Nb6InS8 in P3, neutral S-on-Nb antisite (site 1 of 2), 30-atom cell
functional: r2SCAN+SOC
density of states within about 0.4 eV of the Fermi level: 0.308 states/eV per atom

Sr2CuO3 (strontium copper oxide) in Immm, point defect C_O (next to 1 Cu), substitution level 1/15
functional: DFT-LDA
density of states within about 0.4 eV of the Fermi level: 0.270 states/eV per atom